Simulation summary

[hybrid DFT (HSE06)] rhombohedral Y₂SiS [R3̄m]: formation energy from the elements = -1.6 eV per atom
[r²SCAN+D3(BJ)] trigonal Sn₄HfS₄Se₆ [P3m1]: formation energy from the elements = -0.7 eV per atom